DFT results

1. Mg2VO3 [Immm], ε_[010] = +2%, uniaxial: r2SCAN hole conductivity effective mass (directional harmonic mean) 3.290 m₀, largest atomic spin magnetic moment 2.526 Bohr magnetons, strain energy 3.436 meV per atom, stress along the uniaxial loading direction (positive for tension) 5.859 GPa